First-principles data

Task: estimate the PBEsol ΔSCF on r2SCAN+rVV10 geometries result for a Ga atom (bonded to 3 Br, and to O of the surface) of intact adsorbed GaBr3 on α-cristobalite SiO2(101) with 4.9 single silanols per nm² (coverage 0.61 per nm²) (remark: not checked against measurements).
Answer: core-level Ga 2p3/2 binding-energy shift (relative to Ga bonded to 3 Br in gaseous GaBr3) -1.37 eV

Task: estimate the HSE06 ΔSCF on r2SCAN+rVV10 geometries result for a surface Ga atom (bonded to H and 3 N; 0.1 Å below the adsorbate-free surface's top heavy atom) beside reacted B2H6 (rearranged) on GaN(10-10) (clean surface) (areal coverage of 1.01 per square nanometer) (remark: its lab check passed, but had no case like this; other products may be lower).
Answer: core-level Ga 2p3/2 binding-energy shift (relative to the substrate's own line) 0.96 eV

Q: What does r2SCAN ΔSCF on r2SCAN+rVV10 geometries give for a surface Ga atom (bonded to 3 O, and to F of the adsorbate; 0.1 Å above the adsorbate-free surface's top heavy atom) beside reacted MoF6 (split into F4Mo (on Ga and O) and 2 × F (on Ga)) on pristine (010) facet of β-phase Ga2O3 (areal coverage of 0.73 per square nanometer) (remark: its lab check passed, but had no case like this; the surface is metastable, as it has a lower form; other products may be lower)?
A: The core-level Ga 2p3/2 binding-energy shift (relative to the substrate's own line) is -0.49 eV, the initial-state part of the Ga 2p3/2 shift (relative to the substrate's own line) is -0.78 eV and the final-state (screening) part of the Ga 2p3/2 shift (relative to the substrate's own line) is 0.29 eV.